First-principles data

Na₃O₆SbSr₂ [C2/m] by DFT-r2SCAN → ρ_calc 4.41 g/cc, energy relative to the most stable decomposition products 15 meV atom⁻¹, atomization energy per atom 4.40 eV per atom
BaAg3Cd2 [P6/mmm], (10-10) surface by DFT-r2SCAN → workfunction 2.59 eV
Zn5Te4Se [P3m1], In on Zn's site by r2SCAN+rVV10, against HSE06's band edges → defect donor level below the conduction band edge 0.35 eV, energy separation between the deepest defect level and the nearest band edge 0.35 eV, peak emission energy E_em of the defect 0.83 eV, classical capture barrier 0.52 eV
Ge by DFT-HSE06 → ΔH_f 0.00 eV per atom
6H-perovskite Ba₃O₉Sb₂Zn, V_O⁰ center by DFT-r2SCAN → net moment change per monovacancy (ΔM_vac) 0.00 μB
Au₅Pd₇ (100) [P4̄m2] by DFT-r2SCAN → specific surface energy 1.53 J/m²
fergusonite GdNbO₄ by r2SCAN+rVV10 → volume per atom 12.6 Å^3/atom
Cd₂HgS₃ [Cc], V_S⁰ center, S-rich by DFT-HSE06 → ΔE_f 2.08 eV
C₂HfN₄ [Pbcn], Cr_Hf center by the study of a defect (r2SCAN, along one configuration coordinate) → FWHM of the defect emission band at 300 K 0.59 eV, Huang–Rhys parameter S of the defect center 4.4
O₃₂P₈Sb₇Sc [Cm] by rev-vdW-DF2 → ΔH_f -2.08 eV per atom
D03 Ta₃W (210) [Fm3̄m] by DFT-r2SCAN → workfunction 4.11 eV
CrB-type GaSc (111) by DFT-r2SCAN → specific surface energy 1.25 J/m²
stannite Cu₂HgSnTe₄ (001) by DFT-r2SCAN → specific surface energy 0.29 J/m²
farringtonite (Mg₃O₈P₂) by an optimally tuned hybrid → calculated band gap 9.44 eV
Co₂Mo₃N [P4₁32] by DFT-r2SCAN → maximum local magnetic moment 1.65 μB, magnetization 0.48 T, modulus of the electron spin polarization P(E_F) 53 %, energetic preference for ferromagnetism over the lowest-lying alternative ordering 24 meV per magnetic atom
HfO₄V [C2/m] by DFT-HSE06 → calculated band gap 3.16 eV